Substitutional Mg on the Si site adjacent to substitutional Be on the Si site (Mg(Si)–Be(Si)) in 4H-carborundum (on the hexagonal site of Si and the hexagonal site of Si, net spin 1 μB at charge -1 and 0 μB at charge -2, in a metastable form at charge -2) was studied in r²SCAN (remark: the spin is unsure; such values missed their lab check), where its emission linewidth at 0 K for electron capture by the -1 charge state equals 0.36 eV and its emission linewidth at 0 K for hole capture by the -2 charge state equals 0.28 eV.

Within HSE06, a N-on-B antisite defect adjacent to substitutional C on the B site (N(B)–C(B)) in h-boron nitride (at the measured lattice, charge 0, spin 1/2, about C1 symmetry, nucleus: B with 3 N at 1.43 to 1.44 Å, 2.42 Å from the atom with the most spin, the lower in isotropic coupling's size of 2 such) (remark: in a test radical the isotropic part was over 25% off the all-electron value) is found to have a ¹¹B Fermi contact term A_iso of 14.7 MHz and an A_dip(¹¹B) (A∥ = A_iso + 2A_dip) of 2.30 MHz.